First-principles data

According to WC, MgLi2SnTe4 in I-4 (at 3 GPa) (remark: without LO-TO splitting) has a highest optical phonon frequency at Γ of 404 cm-1.

According to DFT (PBEsol), ordered In₀.₂Al₀.₈N in Imm2, #44 (remark: doubtful) has a direction-averaged hole mass mh (harmonic mean) of 1.082 m_0.

At the r²SCAN+D4 level, Cs₅AgI₄ in I4/mmm, #139 shows a conduction-band effective mass of 0.52 m_0.

According to r2SCAN meta-GGA, HfRhPtPd in Pmmm, #47 has a λe-ph of 0.310 and a mean free path le of conduction electrons at 300 K of 7.712 nm.

At the HSE03 level, TaPd₂Ni in P4/mmm, #123 (-1.2% biaxial strain in the (001) plane) shows a magnetic moment of 0.26 Bohr magnetons per atom.

According to evGW@r²SCAN, GaAl₅P₆ in P4̄m2, #115 (at 4 GPa) has a calculated minimum direct energy gap of 2.429 eV.

At the HSE06 hybrid DFT level, BaTiNb₂O₈ in P3̄m1, #164 (remark: without LO-TO splitting) shows a highest optical phonon frequency at Γ of 980 cm-1.

According to MACE-MPA-0 (machine-learned potential), copper germanium sulphide in Imm2, #44 (-0.75% uniaxial strain along [010]) (remark: without LO-TO splitting) has a highest optical phonon frequency at Γ of 357 cm-1.